Simulation summary

Q: What does r2SCAN+rVV10 give for TcPdI6 (C2/m)?
A: The maximum sphere-projected spin moment is 2.19 Bohr magnetons.

Q: What does r2SCAN+U+rVV10 give for VO(SeO3)·H2O (P-1)?
A: The maximum sphere-projected spin moment is 0.71 Bohr magnetons.